Computed values

bare monoclinic-phase HfO<sub>2</sub> (001) substrate, F atom (bonded to 2 Hf of the surface) of reacted WF6 (split into F5OW (with O from the slab, on Hf) and F (on Hf)), coverage 0.95 per nm² | r²SCAN ΔSCF on r²SCAN+rVV10 geometries (remark: its lab check passed, but had no case like this; the surface is metastable, as it has a lower form; other products may be lower) | F 1s core-level binding energy (CLBE, from the surface's pre-adsorption vacuum level, aligned to one measured peak) 690.96 eV
amorphous Al2O3 with 7.2 F per nm², F atom (bonded to Al of the surface) of intact adsorbed ClF3, coverage 0.90 per nm² | HSE06 ΔSCF on r²SCAN+rVV10 geometries (remark: its lab check passed, but had no case like this; one small patch, and a learned potential made the glass; the surface is metastable, as it has a lower form; partly dissociated, with a bond stretched by over 18%; a bond of the surface opens) | F 1s core-level binding energy (CLBE, from the surface's pre-adsorption vacuum level, aligned to one measured peak) 691.88 eV
(0001) face of low quartz (α-SiO<sub>2</sub>), terminated by geminal silanols at 9.7 per nm², F atom (bonded to O of the surface; accepting an H bond from O) of reacted F2 (split into FHO (with OH from the slab, with no bond to the surface) and F (on Si)), coverage 0.70 per nm² | r²SCAN ΔSCF on r²SCAN+rVV10 geometries (remark: its lab check passed, but had no case like this; other products may be lower; less sure, as electrons probably drifted into a level that the hole pulls down) | F 1s core-level binding energy (CLBE, from the surface's pre-adsorption vacuum level, aligned to one measured peak) 692.88 eV
(0001) face of ruthenium with 25% of its hcp hollows filled by oxygen in a 2×2 superstructure, F atom (bonded to Mo, and to Ru of the surface; one of 3 alike) of intact adsorbed MoF6, coverage 0.99 per nm² | PBEsol ΔSCF on r²SCAN+rVV10 geometries (remark: its lab check passed, but had no case like this; partly dissociated, with a bond stretched by over 18%) | Fermi-referenced F 1s XPS binding energy calibrated to a single measured peak 683.55 eV